DFT results

## a-InZnO (In:Zn = 1:5), Zn atom (bonded to 4 O at 1.92 to 2.05 Å), defect-free, melt-quenched sample 5
LAK on r2SCAN geometries results
remark: such values missed their lab check; a learned potential made the glass
C_Q(⁶⁷Zn): 17.3 MHz

## a-GaZnO (Ga:Zn = 1:1), Zn atom (bonded to 3 O and 1 H; to 4 O without the defect; 1.73 Å from the defect) at an O vacancy holding one H (charge -1; as H on metal; the missing O was bonded to 2 Ga and 1 Zn; nearest metals Ga at 1.2 Å, Ga at 1.7 Å, Zn at 2.7 Å, Ga at 3.5 Å and Zn at 3.6 Å)
LAK on r2SCAN geometries results
remark: such values missed their lab check; a learned potential made the glass; metals trap two of the electrons
C_Q(⁶⁷Zn): 19.8 MHz

## In-Ga-Zn oxide (amorphous, 2:1:2 metal atomic ratio), Zn atom (bonded to 4 O; to 5 O without the defect; 2.03 Å from the defect) at an O vacancy (charge +2; the missing O was bonded to 2 In, 1 Ga and 1 Zn; nearest metals Zn at 2.0 Å, Ga at 2.5 Å, In at 2.6 Å, In at 2.7 Å and Ga at 2.8 Å)
LAK on r2SCAN geometries results
remark: such values missed their lab check; a learned potential made the glass; the sign means little, as η is near 1
C_Q(⁶⁷Zn): 21.6 MHz

## a-GaZnO (Ga:Zn = 1:5), Zn atom (bonded to 4 O; 3.65 Å from the defect) at an O vacancy holding one H (charge -1; as H on metal; the missing O was bonded to 4 Zn; nearest metals Zn at 1.6 Å, Zn at 1.8 Å, Zn at 2.1 Å, Zn at 2.3 Å and Zn at 3.1 Å)
r2SCAN results
remark: such values missed their lab check; a learned potential made the glass; it may ionize in a larger cell; metals trap two of the electrons, and in HSE06 such forms are almost never as stable as charge +1
C_Q(⁶⁷Zn): 13.5 MHz
ηQ: 0.86

## a-GaZnO (Ga:Zn = 1:2), Zn atom (bonded to 4 O; 3.61 Å from the defect) at an O vacancy holding one H (charge +1; as H on metal; the missing O was bonded to 1 Ga and 3 Zn; nearest metals Ga at 1.9 Å, Zn at 2.0 Å, Zn at 2.5 Å, Zn at 2.6 Å and Zn at 3.5 Å)
LAK on r2SCAN geometries results
remark: such values missed their lab check; a learned potential made the glass
C_Q(⁶⁷Zn): -20.9 MHz

## In-Ga-Zn oxide (amorphous, 1:3:6 metal atomic ratio), Zn atom (bonded to 4 O; 3.19 Å from the defect) at an O vacancy (charge +2; the missing O was bonded to 1 Ga and 3 Zn; nearest metals Zn at 2.3 Å, Zn at 2.5 Å, Zn at 2.6 Å, Ga at 2.8 Å and Zn at 3.2 Å)
LAK on r2SCAN geometries results
remark: such values missed their lab check; a learned potential made the glass; includes a lasting rearrangement of the glass
C_Q(⁶⁷Zn): 21.1 MHz

## amorphous In-Zn oxide (In:Zn = 1:1), Zn atom (with a share of the trapped electrons; neighbours O at 1.97, 1.97 and 2.03 Å; nearest metal Zn at 2.77 Å; 1.75 Å from the defect) at an O vacancy with one H 2.3 Å away (charge -1; as H on metal; the missing O was bonded to 1 In and 3 Zn; the metals nearest to the vacant site are In at 1.5 Å, Zn at 1.7 Å, Zn at 1.9 Å, Zn at 2.4 Å and Zn at 3.4 Å)
HSE06 on r2SCAN geometries results
remark: such values missed their lab check; a learned potential made the glass; it may ionize in a larger cell; metals trap two of the electrons, and in HSE06 such forms are almost never as stable as charge +1
C_Q(⁶⁷Zn): -14.5 MHz
ηQ: 0.34

## amorphous In-Ga-Zn oxide (In:Ga:Zn = 1:1:4), Zn atom (bonded to 4 O; 4.00 Å from the defect) at an O vacancy with one H 4.2 Å away (charge -1; as H on metal; the missing O was bonded to 1 In and 3 Zn; the metals nearest to the vacant site are Ga at 1.5 Å, In at 1.8 Å, Zn at 2.5 Å, Zn at 2.6 Å and Zn at 3.3 Å)
r2SCAN results
remark: such values missed their lab check; a learned potential made the glass; metals trap two of the electrons, and in HSE06 such forms are almost never as stable as charge +1
C_Q(⁶⁷Zn): 15.8 MHz
ηQ: 0.37

## a-InZnO (In:Zn = 1:3), Zn atom (bonded to 4 O at 1.94 to 2.03 Å), defect-free, melt-quenched sample 7
LAK on r2SCAN geometries results
remark: such values missed their lab check; a learned potential made the glass
C_Q(⁶⁷Zn): -11.0 MHz

## a-InZnO (In:Zn = 1:2), Zn atom (neighbours O at 1.94, 2.03, 2.08, 2.11 and 2.16 Å; nearest metal Zn at 2.68 Å; 2.79 Å from the defect) at interstitial H (charge +1; as a hydroxyl; nearest metals Zn at 2.2 Å, In at 2.5 Å, In at 2.7 Å, Zn at 2.8 Å and Zn at 2.9 Å)
HSE06 on r2SCAN geometries results
remark: such values missed their lab check; a learned potential made the glass
C_Q(⁶⁷Zn): -14.6 MHz
ηQ: 0.71

## In-Ga-Zn oxide (amorphous, 1:1:2 metal atomic ratio), Zn atom (bonded to 3 O and 1 H; to 4 O without the defect; 1.92 Å from the defect) at an O vacancy holding one H (charge +1; as H on metal; the missing O was bonded to 2 Ga and 1 Zn; nearest metals Ga at 1.8 Å, Zn at 2.2 Å, Ga at 2.9 Å, Zn at 3.1 Å and Zn at 3.2 Å)
LAK on r2SCAN geometries results
remark: such values missed their lab check; a learned potential made the glass; includes a lasting rearrangement of the glass; the sign means little, as η is near 1
C_Q(⁶⁷Zn): 27.6 MHz

## amorphous Ga-Zn oxide (Ga:Zn = 5:1), Zn atom (bonded to 4 O and 1 H; to 5 O without the defect; 1.93 Å from the defect) at an O vacancy with one H 3.9 Å away (charge -1; as H on metal; the missing O was bonded to 2 Ga and 2 Zn; the metals nearest to the vacant site are Ga at 1.4 Å, Ga at 1.7 Å, Ga at 2.1 Å, Ga at 3.0 Å and Ga at 3.6 Å)
HSE06 on r2SCAN geometries results
remark: such values missed their lab check; a learned potential made the glass; metals trap two of the electrons
C_Q(⁶⁷Zn): -12.4 MHz

## In-Ga-Zn oxide (amorphous, 5:1:6 metal atomic ratio), Zn atom (bonded to 4 O; 3.98 Å from the defect) at an O vacancy holding one H (charge +1; as H on metal; the missing O was bonded to 3 In and 1 Zn; nearest metals Zn at 2.0 Å, In at 2.3 Å, In at 2.4 Å, In at 2.8 Å and In at 2.8 Å)
HSE06 on r2SCAN geometries results
remark: such values missed their lab check; a learned potential made the glass
C_Q(⁶⁷Zn): -13.2 MHz

## In-Ga-Zn oxide (amorphous, 2:1:3 metal atomic ratio), Zn atom (bonded to 4 O at 1.92 to 2.06 Å), defect-free, melt-quenched sample 7
LAK on r2SCAN geometries results
remark: such values missed their lab check; a learned potential made the glass
C_Q(⁶⁷Zn): 24.6 MHz

## amorphous In-Ga-Zn oxide (In:Ga:Zn = 1:4:1), Zn atom (bonded to 5 O; 3.90 Å from the defect) at an O vacancy holding one H (charge +1; as H on metal; the missing O was bonded to 1 In, 2 Ga and 1 Zn; nearest metals Ga at 1.8 Å, Zn at 2.1 Å, Ga at 2.3 Å, In at 2.4 Å and Ga at 3.5 Å)
r2SCAN results
remark: such values missed their lab check; a learned potential made the glass
C_Q(⁶⁷Zn): 25.6 MHz
ηQ: 0.40

## a-InZnO (In:Zn = 2:1), Zn atom (bonded to 4 O at 1.91 to 1.98 Å), defect-free, melt-quenched sample 6
r2SCAN with semicore states results
remark: such values missed their lab check; a learned potential made the glass
C_Q(⁶⁷Zn): 21.9 MHz

## a-GaZnO (Ga:Zn = 2:1), Zn atom (bonded to 4 O; 3.44 Å from the defect) at interstitial H (charge -1; as H on metal; nearest metals Ga at 1.7 Å, Zn at 1.8 Å, Ga at 2.2 Å, Zn at 3.0 Å and Ga at 3.1 Å)
r2SCAN results
remark: such values missed their lab check; a learned potential made the glass; usually not the lowest form at this charge
C_Q(⁶⁷Zn): 27.4 MHz
ηQ: 0.54